First-principles data

DFT-r2SCAN predicts that TaRuNa2O6 [P21/c] has a density of 6.29 g/cm³, an energy above competing phases of 20 meV/atom and a cohesive energy of 5.48 eV/atom.
an optimally tuned hybrid (PBE-based, with a spin-orbit correction) gives ZnBa3ON2 [P4/mmm] a theoretical excess of the least direct gap over the band gap, by the optimally tuned hybrid of 0.00 eV.
HSEsol predicts that NaNbS2 [P63/mmc] has a formation energy of -1.44 eV/atom.
r²SCAN+rVV10 predicts that Tl2Ag3InTe4 [P42/mcm] has a volume of 29.2 Å³/atom.
DFT-r2SCAN predicts that MnCaF6 [R-3] has a density of 3.14 g/cm³, an energy above competing phases of -38 meV/atom and a cohesive energy of 4.62 eV/atom. As measured, MnCaF6 (R-3) has a density of 3.07 g/cm³ (LiSbF6 type, powder, X-ray density).
r²SCAN+rVV10 gives Zn2KAs2 [I4/mmm] a net magnetic moment of 0.00 μB/atom.
DFT-r2SCAN predicts that NiSrSi3 [I4mm] has a density of 4.50 g/cm³, an energy above competing phases of 15 meV/atom, a cohesive energy of 4.54 eV/atom and a states at Fermi level of 0.31 per eV per atom.
r²SCAN+U predicts that Sc2V7O10 [P1] has a largest atomic moment of 2.17 μB, a magnetisation of 0.00 T and a lead of parallel spins over the best other order of -262 meV per magnetic atom.